Calculated properties

Mg2Cd2Zn3S7 in R3m by SevenNet-0+D3(BJ) (machine-learned potential) → formation energy from the elements -0.97 eV/atom
ZnIn2S4 in Aem2 by PET-OMat-S (machine-learned potential) → formation energy from the elements -0.63 eV/atom
Ag3In in P-3m1 by PET-MAD-S 1.6 (machine-learned potential) → formation energy from the elements 0.03 eV/atom
Co2Ag2AlAs in P3m1 by PET-OMat-S (machine-learned potential) → formation energy from the elements 0.05 eV/atom